CdS₂Sn (P4/mmm), +2% strain applied along the [100] axis by PBEsol+SOC -> DOS within ~0.2 eV of E_F 0.191 states/eV per atom, average v_F 6.443 10⁵ m/s
bcc Fe (Im-3m) by GGA-PBE -> DOS within ~0.2 eV of E_F 0.964 states/eV per atom, average v_F 3.949 10⁵ m/s, spin polarization near E_F 47.43 %, highest spin moment of any atom 2.226 Bohr magnetons [lab value: ordered moment = 2.18 μB (for Fe, net of 3d and 4s parts, neutron diffraction)]